Calculated properties

We ran r2SCAN meta-GGA on Sc on Hf's site next to a vacancy of O in monoclinic HfO2 in P21/c and found that its binding energy of the complex (positive = bound) for (Sc<sub>Hf</sub>–V<sub>O</sub>)[+] from Sc<sub>Hf</sub>[-] + V<sub>O</sub>[2+] is 0.88 eV, its binding energy of the complex (positive = bound) for (Sc<sub>Hf</sub>–V<sub>O</sub>)[0] from Sc<sub>Hf</sub>[-] + V<sub>O</sub>[+] is 0.50 eV, its binding energy of the complex (positive = bound) for (Sc<sub>Hf</sub>–V<sub>O</sub>)[-] from Sc<sub>Hf</sub>[-] + V<sub>O</sub>[0] is 0.01 eV and its binding energy of the complex (positive = bound) for (Sc<sub>Hf</sub>–V<sub>O</sub>)[2-] from Sc<sub>Hf</sub>[-] + V<sub>O</sub>[-] is -0.22 eV.